First-principles data

gaseous SCl3, name: sulfur trichloride by ωB97X-D3(BJ) -> harmonic wavenumber (mode 1 of 6 in ascending order) 135 cm-1, harmonic wavenumber (mode 2 of 6 in ascending order) 200 cm-1, harmonic wavenumber (mode 3 of 6 in ascending order) 204 cm-1, harmonic wavenumber (mode 4 of 6 in ascending order) 271 cm-1, harmonic wavenumber (mode 5 of 6 in ascending order) 352 cm-1, harmonic wavenumber (mode 6 of 6 in ascending order) 559 cm-1
dried amorphous SiO2, with strained, exposed Si and 1.4 free OH per nm², surface Si atom (bonded to 3 O, and to F of the adsorbate; 1.7 Å below the adsorbate-free surface's top heavy atom) beside reacted NF3 (split into FNO (with O from the slab, with no bond to the surface) and 2 × F (on Si)), coverage 0.69 per nm² by r2SCAN on r2SCAN+rVV10 geometries (remark: one small patch, and a learned potential made the glass; the surface is metastable, as it has a lower form; other products may be lower) -> Bader charge of Si (ground state) 3.23 e, Bader charge of Si (with the core hole, counting its charge) 3.48 e
amorphous In-Ga oxide (In:Ga = 3:1), In atom (neighbours O at 2.17, 2.20, 2.24, 2.26, 2.27 and 2.33 Å; nearest metal Ga at 2.94 Å; 1.98 Å from the defect) at an O vacancy (charge +2; the missing O was bonded to 4 In; nearest metals In at 2.0 Å, In at 2.2 Å, In at 2.3 Å, In at 3.0 Å and Ga at 3.2 Å) by HSE06 on r2SCAN geometries (remark: such values missed their lab check, which had only other elements; a learned potential made the glass; the sign means little, as η is near 1) -> quadrupole coupling C_Q of ¹¹⁵In -97 MHz, field-gradient asymmetry η 0.96
NH2 adsorbed on silicon (100)-(2×1) terminated with one Cl per dimer atom, not dissociated, surface concentration 0.85E14 cm-2 by r2SCAN+rVV10 (remark: at best metastable, as a reacted form is lower in r2SCAN+rVV10; a bond of the surface opens) -> shortest bond from adsorbate N to surface Si 1.72 Å, largest change in N-H bond length on adsorption -0.011 Å
the aqueous cleavage of the Si-Si bond of Si(SiH3)F2-SiH3 (a cluster model of silicon) by H2F3⁻, 3 further explicit waters, etchant at 1 mol/L, associative path by ωB97M-V/SMD//B3LYP-D4 (remark: this method missed its lab check) -> electronic energy of the reactant complex relative to the separated reactants -45.5 kJ/mol, electronic energy of the first intermediate relative to the separated reactants (adduct) -65.8 kJ/mol, electronic energy of the second intermediate relative to the separated reactants (with the bond broken and a new group on the center) -7.9 kJ/mol, electronic energy of the third transition state relative to the separated reactants (Si-F forms and 3 H transfers) 6.5 kJ/mol, electronic energy of the product complex relative to the separated reactants -200.5 kJ/mol
4H-SiC in P63mc, Ge on Si's site, in its lowest form at each charge by r2SCAN meta-GGA (remark: not checked against measurements) -> relaxation volume (charge 0) 3.0 Å³, slope of the formation energy with tensile biaxial strain in the (001) plane (charge 0) -78 meV/%, slope of the formation energy with tensile strain under uniaxial stress along [100] (charge 0) -31 meV/%
dicopper oxide in Pn-3m, Bi_{Cu}, using elemental reference phases for the atomic chemical potentials by rev-vdW-DF2 with HSE06 band edges (remark: not converged with the cell's size; not checked against measurements) -> formation energy with Fermi level in mid gap 1.30 eV, most stable charge with Fermi level in mid gap 1 e
gas-phase dissociation GaCl2(NMe2) → GaCl(NMe2) + Cl by r2SCAN-D4//ωB97X-D3(BJ) (remark: not checked against measurements) -> bond dissociation energy at 0 K 4.30 eV
Ru (0001), bare, tricarbonyl(1,3-cyclohexadiene)ruthenium adsorbed on a full inhibitor layer of 3-hexyne (bound by hexyne → C6H9* + ½ H2; 3.2 per nm²), 1.57 nm² surface unit cell, gas-phase pressure of 10 Pa by transition-state theory on r2SCAN+rVV10 (remark: not checked against measurements; with estimated vibrations) -> log10 of the equilibrium fractional coverage by the intact molecule, ignoring reactions (250 °C) -9.9
gas-phase dissociative ionization e⁻ + SiEtCl3 → SiEtCl2⁺ + Cl + 2 e⁻ by CCSD(T)//ωB97X-D3(BJ) (remark: not checked against measurements) -> thermochemical threshold energy at 0 K 11.96 eV
amorphous GaZnO_x with Ga/Zn = 2/1 (atomic ratio) by r2SCAN meta-GGA (remark: a learned potential made the glass) -> mean Ga-O bond length 1.879 Å, mean Zn-O bond length 2.002 Å, mean coordination number of Ga 4.24, mean coordination number of Zn 4.12, mean coordination number of O 3.15
elementary step CHCCHCHCC* + O* → CCCHCHCC* + OH* on Mo(110) by harmonic transition-state theory on optB88-vdW//rev-vdW-DF2 (remark: the same calculation in rev-vdW-DF2 missed its lab check on barriers) -> log10 of the forward rate constant in s⁻¹ (200 °C, per site at unit coverages) -6.2, log10 of the forward rate constant in s⁻¹ (300 °C, per site at unit coverages) -2.8, log10 of the forward rate constant in s⁻¹ (400 °C, per site at unit coverages) -0.4, log10 of the backward rate constant in s⁻¹ (300 °C, per site at unit coverages) 7.5
atomic I adsorbed on Ru/Si-terminated CsCl-type RuSi(110) by detailed balance with unit sticking on RPBE//rev-vdW-DF2 (remark: the same calculation in rev-vdW-DF2 missed its lab check on binding energies) -> log10 of the desorption rate constant in s⁻¹ (200 °C) -8.2, log10 of the desorption rate constant in s⁻¹ (300 °C) -4.3, log10 of the desorption rate constant in s⁻¹ (400 °C) -1.6
hafnium(IV) silicate in I41/amd, V_{Si}, total magnetic moment 1 μB for q = -1 and 2 μB for q = -2, metastable configuration at q = -1 by r2SCAN meta-GGA (remark: may be a broken-symmetry spin state; one charge is never the lowest (negative U); the spin is unsure; such barriers missed their lab check, and real ones can be far lower) -> classical capture barrier from the configuration-coordinate curves (hole capture at charge -2) 0.12 eV, Marcus capture barrier (hole capture at charge -2) 0.06 eV
the gas-phase dissociative electron attachment e⁻ + SiF(OH) → Si(OH) + F⁻ by PBE0-D3(BJ)//ωB97X-D3(BJ) (remark: not checked against measurements) -> thermochemical threshold energy at 0 K 3.09 eV
amorphous indium gallium zinc oxide with an atomic ratio of In:Ga:Zn = 5:1:6, In atom (bonded to 4 O; 3.70 Å from the defect) at an O vacancy holding one H (charge +1; as H on metal; the missing O was bonded to 1 In, 1 Ga and 1 Zn; nearest metals Ga at 1.8 Å, In at 2.0 Å, Zn at 2.8 Å, In at 3.4 Å and Zn at 3.7 Å) by HSE06 on r2SCAN geometries (remark: such values missed their lab check, which had only other elements; a learned potential made the glass; the sign means little, as η is near 1) -> quadrupole coupling C_Q of ¹¹⁵In -191 MHz